Simulation summary

tetragonal ordered Hf0.5Ti0.5O2 (I-4m2, no. 119), (001) in-plane biaxial strain of +1.2%; GW (G0W0@PBE); computed smallest direct gap 4.191 eV
Sr2SeSO6 (Pm); SCAN; computed smallest direct gap 4.279 eV